First-principles data

r²SCAN run on MgNi2In (P63/mmc, #194) finished: unscreened plasma energy of free electrons = 5.60 eV, least unscreened plasma energy over polarisations = 5.18 eV, lowest plasmon = 13.14 eV, plasmonic quality −ε1/ε2 at 633 nm = 0.41, sunlight absorbed by an opaque piece = 39 %, daylight through a 10 nm film = 39 %
r²SCAN run on SrIn2Sn6 (Cmmm, #65) finished: unscreened plasma energy of free electrons = 5.60 eV, least unscreened plasma energy over polarisations = 4.54 eV, lowest plasmon = 12.33 eV, plasmonic quality −ε1/ε2 at 633 nm = 1.0, sunlight absorbed by an opaque piece = 20 %, daylight through a 10 nm film = 15 %
r²SCAN run on SrNiCu (P-6m2, #187) finished: unscreened plasma energy of free electrons = 4.32 eV, least unscreened plasma energy over polarisations = 3.35 eV, lowest plasmon = 7.35 eV, sunlight absorbed by an opaque piece = 48 %, daylight through a 10 nm film = 27 %, width of hyperbolic range = 0.00 eV
r²SCAN run on Cr6MnFe (P4/mmm, #123) finished: unscreened plasma energy of free electrons = 2.49 eV, least unscreened plasma energy over polarisations = 2.38 eV, lowest plasmon = 15.93 eV, sunlight absorbed by an opaque piece = 47 %, daylight through a 10 nm film = 17 %, width of hyperbolic range = 0.00 eV
r²SCAN run on Zr3IrAl3Si2 (P-62m) finished: unscreened plasma energy of free electrons = 2.79 eV, least unscreened plasma energy over polarisations = 1.95 eV, lowest plasmon = 18.02 eV, sunlight absorbed by an opaque piece = 46 %, daylight through a 10 nm film = 22 %, width of hyperbolic range = 0.00 eV
r²SCAN run on BaSrAg3 (Cmcm) finished: unscreened plasma energy of free electrons = 3.71 eV, least unscreened plasma energy over polarisations = 3.21 eV, lowest plasmon = 4.25 eV, width of clear window above plasmon = 0.00 eV, plasmonic quality −ε1/ε2 at 633 nm = 0.68, sunlight absorbed by an opaque piece = 38 %
r²SCAN run on Ru2Ir3 (C2/c, #15) finished: unscreened plasma energy of free electrons = 7.62 eV, least unscreened plasma energy over polarisations = 7.52 eV, sunlight absorbed by an opaque piece = 28 %, daylight through a 10 nm film = 8 %, width of hyperbolic range = 0.00 eV, mean interband ε2 from 800 to 2500 nm = 45
r²SCAN run on LaAu3Al7 (R-3c) finished: unscreened plasma energy of free electrons = 3.47 eV, least unscreened plasma energy over polarisations = 2.15 eV, lowest plasmon = 14.74 eV, sunlight absorbed by an opaque piece = 42 %, daylight through a 10 nm film = 15 %, width of hyperbolic range = 0.00 eV